First-principles data

* amorphous Ga-Zn oxide (Ga:Zn = 2:1), Ga atom (bonded to 4 O; 3.71 Å from the defect) at interstitial H (charge -1; as a hydroxyl; nearest metals Ga at 2.4 Å, Ga at 2.6 Å, Ga at 2.9 Å, Zn at 3.0 Å and Ga at 3.1 Å): HSE06 on r2SCAN geometries (remark: such values missed their lab check; a learned potential made the glass; metals trap two of the electrons) ⁷¹Ga QCC (C_Q) 21.2 MHz
* a-In-Ga-O (cation ratio In:Ga = 1:2), Ga atom (bonded to 4 O; 3.68 Å from the defect) at an O vacancy (charge 0; the missing O was bonded to 1 In and 2 Ga; nearest metals Ga at 1.6 Å, In at 1.7 Å, Ga at 1.9 Å, Ga at 3.0 Å and Ga at 3.4 Å): HSE06 on r2SCAN geometries (remark: such values missed their lab check; a learned potential made the glass) ⁷¹Ga QCC (C_Q) 21.7 MHz
* amorphous indium gallium zinc oxide with an atomic ratio of In:Ga:Zn = 1:4:1, Ga atom (bonded to 5 O; 3.53 Å from the defect) at an O vacancy (charge 0; the missing O was bonded to 1 In, 1 Ga and 1 Zn; nearest metals Ga at 1.5 Å, In at 1.8 Å, Zn at 2.5 Å, Ga at 3.3 Å and Ga at 3.5 Å): HSE06 on r2SCAN geometries (remark: such values missed their lab check; a learned potential made the glass) ⁷¹Ga QCC (C_Q) -15.6 MHz
* am-Ga2O3, Ga atom (bonded to 4 O; 3.41 Å from the defect) at an O vacancy (charge +2; the missing O was bonded to 3 Ga; nearest metals Ga at 2.0 Å, Ga at 2.2 Å, Ga at 2.6 Å, Ga at 3.1 Å and Ga at 3.4 Å): DFT-r2SCAN (remark: such values missed their lab check; a learned potential made the glass) ⁷¹Ga QCC (C_Q) 18.4 MHz, quadrupole asymmetry parameter η 0.71
* amorphous In-Ga oxide (In:Ga = 1:5), Ga atom (bonded to 4 O; 2.62 Å from the defect) at interstitial H (charge -1; as H on metal; nearest metals Ga at 1.6 Å, Ga at 1.9 Å, Ga at 2.6 Å, Ga at 2.9 Å and Ga at 3.0 Å): DFT-r2SCAN (remark: such values missed their lab check; a learned potential made the glass; usually not the lowest form at this charge) ⁷¹Ga QCC (C_Q) -12.5 MHz, quadrupole asymmetry parameter η 0.21
* a-Ga-Zn-O (cation ratio Ga:Zn = 5:1), Ga atom (bonded to 5 O; 3.60 Å from the defect) at an O vacancy holding one H (charge +1; as H on metal; the missing O was bonded to 3 Ga; nearest metals Ga at 1.9 Å, Ga at 2.0 Å, Ga at 2.1 Å, Ga at 3.0 Å and Ga at 3.5 Å): LAK on r2SCAN geometries (remark: such values missed their lab check; a learned potential made the glass) ⁷¹Ga QCC (C_Q) 10.6 MHz